At the DFT-LDA level, La5Sc (Cmcm) shows an enthalpy of formation of 0.0 eV/atom.

According to r²SCAN+rVV10, Bi₆Hf₉Te₁₆ (P1̄, no. 2) has a theoretical band gap of 0.0 eV.

At the r²SCAN+rVV10 level, Hf₂CI₂ (P3̄c1, no. 165) shows an energy barrier for interlayer sliding of 0.15 meV/Å^2 and a sliding barrier ΔE_slide (larger value if there are two inequivalent gaps) of 0.15 meV/Å^2.

At the DFT (r2SCAN) level, a (011̄8)-oriented Sc₃Rh₄Al surface (R3̄m, no. 166) shows an E_vac − EF of 4.1 eV.

According to vdW-DF-cx, Hf₂CBi₂ (R3̄m, no. 166) has an enthalpy of formation of -0.6 eV/atom.

At the r²SCAN+rVV10 level, PbZn₅S₆ (C2/m, no. 12) shows a compression modulus of 64 GPa.

At the hybrid DFT (HSE06) level, IrHgIn₂ (P4₂/mnm, no. 136) shows a theoretical band gap of 0.0 eV.

At the DFT (r2SCAN) level, GeAs (C2/m, no. 12) shows a compression modulus of 25 GPa.

According to DFT (r2SCAN), the (105) surface of In8Ga3AlAs12 (I-4) has a specific surface energy of 0.7 J m⁻².

At the DFT (r2SCAN) level, a (0 1 0)-oriented Y₂Zn₃ surface (Cmcm, no. 63) shows an E_vac − EF of 2.9 eV.

At the the Wannier-Mott model (on r²SCAN's masses and permittivity) level, HgSc2HfS6 (C2/m) (remark: by the Wannier-Mott model) shows a theoretical electron–hole binding energy counted in the optical gap E_opt of 0.11 eV.

According to RPBE, a (1 1 1)-oriented Cu3Au-type VIr₃ surface has an adsorption energy of atomic hydrogen at the GGA-RPBE level of -0.57 eV, a ΔE_OH* (RPBE) of -0.22 eV and a RPBE ΔΔE_ads (H − OH) of -0.35 eV.

At the r²SCAN+rVV10 level, a (1 0 0)-oriented K₂MgSe₂ surface (Ibam, no. 72) shows a specific surface energy of 0.4 J m⁻².

At the the study of doping limits (r²SCAN, against HSE06's band edges) level, InGaO₃ (Pna2₁, no. 33) shows an E_CBM − E_pin for n-type doping of -1.24 eV.

At the r²SCAN+rVV10 level, ZrMo₃Te₆I₂ (Cmcm, no. 63) shows a V/N of 27 Å³ per atom.

According to r²SCAN+rVV10, BaLuYSn2Se (I-4m2) has a V/N of 29 Å³ per atom.